Formula & Space group & Theory & Result \\
\hline
Ge13Si18P & Pm & r2SCAN & occupation n_3p per P atom 3.5; occupied P 3p band center relative to the Fermi level -5.82 eV \\
TlPaBr6 & C2/m & r²SCAN+rVV10 & occupation n_4p per Br atom 5.2; Br 4p-band center vs. VBM (occupied states) -1.35 eV \\
Y6Ge2SiTe3 & C2/m & r²SCAN+rVV10 & occupation n_4d per Y atom 2.0; occupied Y 4d band center relative to the Fermi level -2.37 eV; occupation n_4s per Ge atom 1.4; occupied Ge 4s band center relative to the Fermi level -7.79 eV; occupation n_4p per Ge atom 3.3; occupied Ge 4p band center relative to the Fermi level -1.32 eV \\
RbInSiO4 & P31c & r2SCAN & occupation n_3p per Si atom 0.9; Si 3p-band center vs. VBM (occupied states) -3.29 eV; occupation n_2p per O atom 5.1; O 2p-band center vs. VBM (occupied states) -1.85 eV \\
TiIrP & Pnma & r2SCAN & occupation n_3d per Ti atom 3.0; occupied Ti 3d band center relative to the Fermi level -2.48 eV; occupation n_5d per Ir atom 7.9; occupied Ir 5d band center relative to the Fermi level -4.06 eV; occupation n_3p per P atom 3.7; occupied P 3p band center relative to the Fermi level -5.88 eV \\
La4NiRu2 & Fdd2 & r2SCAN & occupation n_5d per La atom 2.2; occupied La 5d band center relative to the Fermi level -1.93 eV; occupation n_4f per La atom 0.2; occupied La 4f band center relative to the Fermi level -1.50 eV; occupation n_3d per Ni atom 8.9; occupied Ni 3d band center relative to the Fermi level -1.49 eV \\
Ca2MgIn9 & P4/mmm & r2SCAN & occupation n_5s per In atom 1.3; occupied In 5s band center relative to the Fermi level -5.08 eV; occupation n_5p per In atom 2.1; occupied In 5p band center relative to the Fermi level -3.02 eV \\
Rb2PtI2Cl4 & I4/mmm & r²SCAN+rVV10 & occupation n_4p per Rb atom 6.0; Rb 4p-band center vs. VBM (occupied states) -9.67 eV; occupation n_5d per Pt atom 8.3; Pt 5d-band center vs. VBM (occupied states) -3.67 eV; occupation n_5p per I atom 5.3; I 5p-band center vs. VBM (occupied states) -1.18 eV \\
Ag5Al3 & P-1 & r2SCAN & occupation n_4d per Ag atom 9.8; occupied Ag 4d band center relative to the Fermi level -5.56 eV; occupation n_3p per Al atom 2.5; occupied Al 3p band center relative to the Fermi level -3.98 eV \\
KYCuBr5 & C2/c & r²SCAN+rVV10 & occupation n_3p per K atom 6.0; K 3p-band center vs. VBM (occupied states) -13.64 eV; occupation n_4d per Y atom 1.7; occupation n_3d per Cu atom 9.9; Cu 3d-band center vs. VBM (occupied states) -0.50 eV; occupation n_4p per Br atom 5.5 \\
Tl2TaF7 & C2/c & r2SCAN & occupation n_2p per F atom 5.5; F 2p-band center vs. VBM (occupied states) -2.93 eV \\
BaZrSe2S & P4/mmm & r²SCAN+rVV10 & occupation n_5p per Ba atom 6.0; Ba 5p-band center vs. VBM (occupied states) -13.32 eV; occupation n_4d per Zr atom 2.8; occupation n_4p per Se atom 4.9; Se 4p-band center vs. VBM (occupied states) -2.34 eV; occupation n_3p per S atom 4.9 \\
Y2Pd2In3 & C2/m & r2SCAN & occupation n_4d per Y atom 1.9; occupied Y 4d band center relative to the Fermi level -2.14 eV; occupation n_4d per Pd atom 9.3; occupied Pd 4d band center relative to the Fermi level -3.45 eV; occupation n_5s per In atom 1.1; occupied In 5s band center relative to the Fermi level -6.10 eV \\
LaRhPdGa2 & I-4m2 & r2SCAN & occupation n_5d per La atom 2.0; occupied La 5d band center relative to the Fermi level -2.57 eV; occupation n_4f per La atom 0.2; occupied La 4f band center relative to the Fermi level -1.88 eV; occupation n_4d per Rh atom 8.3; occupied Rh 4d band center relative to the Fermi level -2.54 eV \\
PdAu14Sb & Amm2 & r2SCAN & occupation n_5p per Sb atom 3.4; occupied Sb 5p band center relative to the Fermi level -4.59 eV \\
GdPt2Sn & P63/mmc & r2SCAN & occupation n_5d per Gd atom 2.1; occupied Gd 5d band center relative to the Fermi level -2.92 eV; occupation n_4f per Gd atom 7.1; occupied Gd 4f band center relative to the Fermi level -5.03 eV; occupation n_5d per Pt atom 9.0; occupied Pt 5d band center relative to the Fermi level -3.36 eV \\
ScAsO3 & C2/c & r2SCAN & occupation n_2p per O atom 5.0; O 2p-band center vs. VBM (occupied states) -2.82 eV \\
NbRhPtZn & I-4m2 & r2SCAN & occupation n_3d per Zn atom 9.9; occupied Zn 3d band center relative to the Fermi level -7.79 eV \\
Ba5ScS6 & C2/m & r²SCAN+rVV10 & occupation n_5p per Ba atom 6.0; occupied Ba 5p band center relative to the Fermi level -14.22 eV; occupation n_3d per Sc atom 1.6; occupation n_3p per S atom 5.3; occupied S 3p band center relative to the Fermi level -3.80 eV \\
Ca11Sb10 & I4/mmm & r²SCAN+rVV10 & occupation n_5s per Sb atom 1.8; occupied Sb 5s band center relative to the Fermi level -8.94 eV; occupation n_5p per Sb atom 4.5; occupied Sb 5p band center relative to the Fermi level -2.11 eV \\
BaPt2Al5 & Immm & r2SCAN & occupation n_5p per Ba atom 5.9; occupied Ba 5p band center relative to the Fermi level -13.27 eV; occupation n_5d per Pt atom 9.1; occupied Pt 5d band center relative to the Fermi level -4.40 eV; occupation n_3p per Al atom 2.2; occupied Al 3p band center relative to the Fermi level -3.40 eV \\
Tl2ZrCl5F & I4mm & r²SCAN+rVV10 & occupation n_3p per Cl atom 5.4; Cl 3p-band center vs. VBM (occupied states) -1.51 eV; occupation n_2p per F atom 5.5; F 2p-band center vs. VBM (occupied states) -3.51 eV \\
AgCd2GaS4 & I-42m & r2SCAN & occupation n_4p per Ga atom 1.7; occupation n_3p per S atom 5.0; S 3p-band center vs. VBM (occupied states) -2.59 eV \\
CaZr4Zn5 & P4/mmm & r2SCAN & occupation n_4d per Zr atom 3.6; occupied Zr 4d band center relative to the Fermi level -1.73 eV; occupation n_3d per Zn atom 9.9; occupied Zn 3d band center relative to the Fermi level -7.32 eV \\
Ni9RuGa2 & P4/mmm & r2SCAN & occupation n_4p per Ga atom 2.6; occupied Ga 4p band center relative to the Fermi level -4.41 eV \\
HfMn6Sn6 & P6/mmm & r2SCAN & occupation n_5p per Sn atom 3.0; occupied Sn 5p band center relative to the Fermi level -3.40 eV \\
cobalt monoboride (CoB) & I41/amd & r2SCAN & occupation n_3d per Co atom 7.8; occupied Co 3d band center relative to the Fermi level -2.32 eV; occupation n_2p per B atom 2.7; occupied B 2p band center relative to the Fermi level -5.64 eV \\
BNH3F3 & Pbca & r²SCAN+rVV10 & occupation n_2p per B atom 0.9; B 2p-band center vs. VBM (occupied states) -3.93 eV; occupation n_2p per N atom 4.2; N 2p-band center vs. VBM (occupied states) -3.83 eV; occupation n_1s per H atom 0.4; H 1s-band center vs. VBM (occupied states) -4.39 eV \\
Ga2GeO4F2 & Pnma & r2SCAN & occupation n_4p per Ge atom 0.9; Ge 4p-band center vs. VBM (occupied states) -3.83 eV; occupation n_2p per O atom 5.0; O 2p-band center vs. VBM (occupied states) -2.24 eV; occupation n_2p per F atom 5.5; F 2p-band center vs. VBM (occupied states) -3.12 eV \\
Y8Zn & I4/mmm & r2SCAN & occupation n_4d per Y atom 2.1; occupied Y 4d band center relative to the Fermi level -0.95 eV; occupation n_3d per Zn atom 10; occupied Zn 3d band center relative to the Fermi level -6.69 eV \\
RbLiCd2Cl6 & C2/c & r²SCAN+rVV10 & occupation n_4p per Rb atom 6.0; Rb 4p-band center vs. VBM (occupied states) -8.26 eV; occupation n_4d per Cd atom 10; Cd 4d-band center vs. VBM (occupied states) -6.64 eV; occupation n_3p per Cl atom 5.7; Cl 3p-band center vs. VBM (occupied states) -1.22 eV \\
HfNb3Sn2C2 & P3m1 & r2SCAN & occupation n_5p per Sn atom 2.7; occupied Sn 5p band center relative to the Fermi level -3.63 eV; occupation n_2p per C atom 3.2; occupied C 2p band center relative to the Fermi level -4.51 eV \\